Computed values

[optB88-vdW//rev-vdW-DF2] cyclo[CH(SiCl)CHCHCHCH]* dissociating to (Cp)* + SiCl* on the molybdenum/silicon-terminated tetragonal MoSi₂(110) surface (remark: the same calculation in rev-vdW-DF2 missed its lab check): ETS − EIS, with the adsorbed reactant as initial state = 0.79 eV
[RPBE//rev-vdW-DF2] adlayer of dmap on Al-terminated NiAl(100), 1.0 nm² cell, dmap: 1-dimethylamino-2-propoxide (remark: not checked against measurements; a forced packing, past saturation): ΔEf per adsorbate at θ = 5.0 nm⁻² (ref. CH₄(g), H₂O(g), NH₃(g), H₂(g)) = 6.04 eV, ΔEf per adsorbate at θ = 6.0 nm⁻² (ref. CH₄(g), H₂O(g), NH₃(g), H₂(g)) = 7.19 eV
[PBEsol on HSE06 geometries] c-boron nitride, complex of an O atom occupying a N lattice site and a B vacancy defect, q = +1, S = 3/2, approximately C_3v symmetry (remark: a state with opposed spins is lower; not HSE06's ground state): integrated spin density summed over all B sites = 0.08 electrons, integrated spin density summed over all N sites = 2.87 electrons, integrated spin density summed over all O sites = 0.06 electrons
[HSE06] rhombohedral aluminum trifluoride, Br atom occupying a F lattice site: nearest-neighbour Br–Al distance, charge state 0 = 2.28 Å, off-center distance of the Br dopant, charge state 0 = 0.75 Å
[HSE06 on r2SCAN geometries] additional Be atom in F-doped silica glass (SiOF) with 7% F, in charge state +1, EF = (E_VBM + E_CBM)/2, averaged over the most favourable site per cell (remark: not checked against measurements; the glass is a bond-switching model): solution energy relative to an isolated Be atom = -2.06 eV
[HSE06-D3(BJ)//r2SCAN+rVV10] clean Si₀.₅Ge₀.₅(001)-(2×1) strained to Si (−2.0%), reaction SiH3CH3(g) → SiH2CH3* + H* (dissociative adsorption; SiH2CH3 goes to the Ge atom and H to the Si atom) at the two atoms of one dimer (bare Si and bare Ge), lateral cell area of 2.36 nm² (remark: not checked against measurements; one random arrangement of the alloy): reactant adsorption energy (negative if bound) = -0.79 eV, product energy referenced to the separated reactants = -2.02 eV
[r2SCAN] monoclinic indium gallium zinc oxide (P2/m, no. 10), complex of a W atom occupying an In lattice site and interstitial O, with an ordered cation distribution, In sublattice site surrounded by 6 O at 2.19 Å on average, net spin moment 1 μB when the charge is +2 and 0 μB when it is +1, in a metastable geometry when it is +1 (remark: one charge is never the lowest (negative U); such energies were too low in their lab check): vertical emission energy for recombination of a conduction band electron with the defect in charge state +2 = 0.36 eV, vertical hole photoionization energy of the defect in charge state +2 = 1.43 eV
[optB86b-vdW on r2SCAN geometries] orthorhombic rhodium monosilicide (Pnma, no. 62), interstitial Sb diffusion, b is the shortest and c the longest lattice vector (remark: not checked against measurements): diffusion barrier along [010] = 2.58 eV, migration energy in the (100) plane = 2.70 eV, activation energy for migration in three dimensions = 2.85 eV, solution energy at the highest saddle point, relative to bulk Sb = 6.10 eV
[r2SCAN] heavily doped ZnSe (F-43m) with 3.12% substitution of Se by Cl ([Cl] = 6.9×10²⁰ cm⁻³), periodic neutral impurities, r2SCAN lattice of the undoped host, spin-orbit coupling neglected (remark: not checked against measurements; the sampled k-points may miss some valleys): Fermi level relative to the conduction band minimum = 1.127 eV
[optB88-vdW//rev-vdW-DF2] cyclo[CCCHCHCHCH]* + * → cyclo[CCCCHCHCH]* + H* over Rh(100) (remark: the same calculation in rev-vdW-DF2 missed its lab check): ETS − EIS, with the adsorbed reactant as initial state = 1.67 eV
[RPBE//r2SCAN+rVV10] bare Si(001)-2×1 surface, reaction Bi (adatom) + Si (top layer) → Bi (top layer) + Si (adatom) (an adatom's exchange into the top layer), lateral cell area of 2.36 nm² (remark: not checked against measurements): reaction energy ΔE = 0.08 eV
[r2SCAN on HSE06 geometries] tetragonal SrTiO3 (I4/mcm), Os on Ti's site, charge +3, spin 1/2, about C1 symmetry, nucleus: O with 1 Os at 1.82 Å, 1 Ti at 2.21 Å and 2 Sr at 2.75 to 2.80 Å, 1.82 Å from the atom with the most spin (remark: some of the distortion may be the host's own; in a test radical the isotropic part was over 25% off the all-electron value): Fermi contact hyperfine coupling a_iso of ¹⁷O = 2.37 MHz, ¹⁷O dipolar hyperfine coupling T (A∥ = a_iso + 2T) = -1.99 MHz
[DD-r2SCAN] 4H-carborundum, complex of an As atom occupying a Si lattice site and a Be atom occupying a Si lattice site, lowest formation energy configuration for each q (remark: not checked against measurements): defect relaxation volume for q = 0 = 1.7 Å³, formation energy sensitivity to equibiaxial tensile strain in the (001) plane for the defect with charge 0, ∂E_form/∂ε = -34 meV/%, rate of change of the formation energy with uniaxial-stress tensile strain along [100], q = 0, lowest value over orientations = -27 meV/%, strain sensitivity of the defect formation energy under [100] uniaxial tensile stress, signed maximum over orientations (q = 0) = -7 meV/%
[TASK on r2SCAN geometries] MgZnO2 (Pmc21) with Hf on 3.12% of the Mg sites (6.6×10²⁰ cm⁻³), ordered alloy, periodic array of neutral dopants, at the undoped r2SCAN lattice, no spin-orbit coupling (remark: not checked against measurements): centre of the Hf d level in the conduction band measured from the top of the valence band = 6.35 eV, bottom of the Hf d level in the conduction band, measured from the valence band maximum = 5.99 eV, Hf d-level top in the CB (relative to VBM) = 7.35 eV, fractional occupation of the Hf d level in the conduction band = 0.0 %, proportion of the hafnium d level in the conduction band residing on hafnium = 56 %
[HSE06] beta-gallia (C2/m, no. 12), Re atom occupying a Ga lattice site, charge +1, spin 3/2, on the Ga site with 6 O at a mean 2.00 Å, about Cs symmetry, nucleus: Ga with 4 O at 1.82 to 1.89 Å, 3.37 Å from the atom with the most spin: ⁶⁹Ga nuclear quadrupole coupling eQV_zz/h = 20.1 MHz, EFG asymmetry parameter η = 0.06, site spin magnetisation (Voronoi-cell integration) = 0.005 electrons, s-orbital spin population in the atom's PAW sphere = 0.003 electrons, atomic p spin population ρp (PAW sphere) = 0.003 electrons, integrated d spin density inside the atomic PAW sphere = 0.001 electrons
[HSE06] orthorhombic hafnium dioxide (Pca2₁, no. 29), complex of a F atom occupying an O lattice site and a Sr atom occupying a Hf lattice site, lowest formation energy configuration for each q (remark: not checked against measurements): ΔEf (q = -1, EF = E_VBM) at a hydrostatic volume change ΔV/V0 = -1.5% = 279 meV, ΔEf (q = -1, EF = E_VBM) at a hydrostatic volume change ΔV/V0 = +1.5% = -270 meV, strain-induced shift in formation energy under -2% in-plane biaxial strain on (001), q = -1, EF = E_VBM = 432 meV, strain-induced shift in formation energy under +2% in-plane biaxial strain on (001), q = -1, EF = E_VBM = -448 meV, change in defect formation energy at -1% strain under uniaxial stress along [100], charge state -1, Fermi level at the VBM = 54 meV, change in defect formation energy at +1% strain under uniaxial stress along [100], charge state -1, Fermi level at the VBM = -54 meV
[HSE06] α-aluminium oxide, Tc atom occupying an Al lattice site, charge +3, spin 1/2, about C1 symmetry, nucleus: O with 3 Al at 1.91 to 2.12 Å and 1 Tc at 1.95 Å, 1.95 Å from the atom with the most spin: ¹⁷O principal hyperfine coupling constant (smallest in magnitude) = 5.44 MHz, principal component of A(¹⁷O) with the second-largest magnitude = 6.92 MHz, oxygen-17 hyperfine interaction tensor eigenvalue farthest from zero = -9.36 MHz, core contribution to the ¹⁷O Fermi contact term = 1.90 MHz
[r2SCAN+rVV10] a free-standing (101) film of 6 cation layers cut from tetragonal (P42/nmc) ZrO2, indexed on a 3.6 × 3.6 × 5.2 Å cell, bare, doped with 1 Zn for Zr and 1 O vacancy per 45 Å² cell, dopants in the second cation layer (remark: not checked against measurements): solution energy, taking up wurtzite ZnO and giving off monoclinic ZrO₂ = 0.680 eV per Zn, dopant-induced shift in the vacuum-level step ΔE_vac (dopant side minus far side) = -0.86 eV
[HISS] O vacancy near the interface of HfO2/SiO2 on Si(001) (model 2), 2.0 Å into the amorphous HfO2 from interface 3, the second interface of SiO2 with HfO2, at a site bonded to 3 Hf, Fermi level at the VBM of Si, against O2 molecules (remark: one site in one model; a nearby site is lower; a lower state of another sort isn't counted; not checked against measurements): formation energy of the defect with charge q = +1 = 6.01 eV
[r2SCAN+rVV10] Hf₀.₅Zr₀.₅O₂:Sr (3.12 cat%) in the monoclinic P21/c phase with compensating V_O on 1.56% of sites, εxx = εyy = 0% referred to the polar phase's (001) plane, this phase's own lowest-energy orientation, one SQS realization, Zr₁₆Hf₁₅SrO₆₃ (remark: not checked against measurements): ΔE relative to the polar Pca2_1 film = -20.4 meV per formula unit
[ωB97X-D3(BJ)] the transition state of the gas-phase protolysis Ta(CH3O)3Cl2 + CH3OH → Ta(CH3O)4Cl + HCl, singlet path: imaginary-mode wavenumber (magnitude) = 91 cm-1, total Hirshfeld charge of the reactant 1 fragment = 0.03 e
[r2SCAN+rVV10] Ru substituting for Cu at the coincidence interface of Al-terminated θ-CuAl2(001) with two sheets of graphene, one solute atom per 1.08 nm², matched at 3:20 surface cells, rotated by 15°, graphene strained by 3.5% and -0.4% (remark: the same calculation in r2SCAN missed its lab check; an idealized interface, with no sites tried inside the graphene): solute-induced change in the work of separation per solute atom in the Rice-Wang model, solute on the CuAl₂ side after fracture (negative = embrittling) = -0.02 eV, change in interfacial work of separation ΔW_sep per area, solute on the CuAl₂ side after fracture = 0.00 J/m²
[PBEsol] polar orthorhombic (Pca21) HfO2 with Y on 3.12% of the cation sites and P on 3.12% of the cation sites, stress-free, one quasi-random Hf30YPO64 cell, uniform polarization reversal with the polar and spacer layers swapping roles (remark: not checked against measurements): energy offset of the reversed-polarization state from the starting state, without dopant migration = 3.9 meV per formula unit, spontaneous polarisation along c, taken as half the switched charge = 44.5 μC cm⁻²
[r2SCAN+rVV10] Mn/β-Mo₂N(001) (single adatom, clean surface), no reaction with the surface (remark: this method missed its lab check; the slab's magnetism may be an artefact): atomic binding energy to the surface, referenced to the atom in vacuum (positive if bound) = 2.85 eV
[r2SCAN+rVV10//rev-vdW-DF2] reaction Ir(CH2CHCH2)(CO)3(g) → Ir(s) + 3/2 C2H2(g) + 3 CO(g) + H2(g) (remark: this method missed its lab check, putting depositions too far uphill): ΔE_elec of reaction = 5.68 eV, reaction Gibbs energy at 200 °C with all gaseous species at partial pressures of 1 bar = 2.19 eV, reaction Gibbs energy at 300 °C with all gaseous species at partial pressures of 1 bar = 1.56 eV, reaction Gibbs energy at 400 °C with all gaseous species at partial pressures of 1 bar = 0.93 eV
[r2SCAN+rVV10 on rescaled rev-vdW-DF2 geometries] outward migration of hydrogen at Mo(111), initial state: most stable site 2.15–4.3 Å deep, final state: most stable subsurface site down to 2.15 Å, moving atom: the most weakly adsorbed of 8 H per cell (15.5 nm⁻²), others remain adsorbed (remark: not checked against measurements; the saddle leads to a state with another adatom moved): Ea (overall, without ZPE) = 0.27 eV
[PBEsol on r2SCAN geometries] hexagonal tantalum disilicide (P6₂22, no. 180), Zr diffusion by exchange with a vacancy, substituting for Ta, as a complex with a vacant Ta site (remark: not checked against measurements; an upper bound; activation energies built on it missed their lab check): diffusion barrier along [001] = 5.66 eV, upper bound on the barrier to 3D long-range migration, Em = 5.70 eV, maximum saddle-point energy of the dopant-moving jumps, with the lowest dopant–vacancy pair as zero = 4.69 eV
[HISS] O-vacancy defect near the interface of an amorphous La₂O₃ film on amorphous SiO₂, 2-coordinated site (all Si) in amorphous SiO₂, 3.3 Å away from interface 2 (remark: one site in one model; a metastable level in HSE06; a nearby site is lower; a lower state of another sort isn't counted; the same calculation in HSE06 missed its lab check): +2/+1 CTL referenced to the VBM of amorphous La₂O₃ = 2.08 eV
[r2SCAN ΔSCF on r2SCAN+rVV10 geometries] clean Co(0001) surface, C atom (bonded to 3 H and Pt; one of 3 alike) of intact adsorbed Pt(MeCp)Me3, surface coverage 1.19 nm⁻² (remark: not checked against measurements; at best metastable, as a reacted form is lower; the hole is probably overscreened in this small cell; a charge-transfer final state, so the main line may lie higher): C 1s XPS chemical shift vs. C bonded to 3 H and Pt in gas-phase (MeCp)PtMe3 (adsorbate-free surface work function added) = 0.06 eV, final-state (screening) part of the C 1s shift (relative to C bonded to 3 H and Pt in gaseous Pt(MeCp)Me3, after adding the adsorbate-free surface's work function) = -1.77 eV
[r2SCAN] W self-diffusion along the Σ3 (112)[1-10] symmetric tilt grain boundary in bcc W (remark: this method missed its lab check): W monovacancy formation energy = 3.13 eV, E^f_SIA (W) = 7.57 eV
[r2SCAN+rVV10] CoSi₂(111) (bare, Si-Co-Si termination), C atom (bonded to 3 H and O; one of 4 alike) of intact adsorbed Ti(OMe)4, surface coverage 0.91 nm⁻²: C–H bond length = 1.09 Å, C–O bond length = 1.44 Å, height z (z = 0 at the top heavy atom of the adsorbate-free surface) = 2.7 Å
[LAK on r2SCAN geometries] amorphous InGaO_x (In/Ga = 2/1), O atom (neighbours In at 2.11 Å (which has 6 O), In at 2.18 Å (4 O), In at 2.24 Å (5 O), In at 2.52 Å (7 O); 3.46 Å from the defect) at an O vacancy holding one H (charge -1; as H on metal; the missing O was bonded to 2 In and 2 Ga; nearest metals In at 1.6 Å, In at 2.0 Å, Ga at 2.2 Å, Ga at 3.0 Å and Ga at 3.3 Å) (remark: such values missed their lab check; a learned potential made the glass; it may ionize in a larger cell; metals trap two of the electrons, and in HSE06 such forms are almost never as stable as charge +1; includes a lasting rearrangement of the glass): ¹⁷O quadrupole coupling constant (C_Q) = 1.71 MHz, EFG asymmetry parameter η = 0.76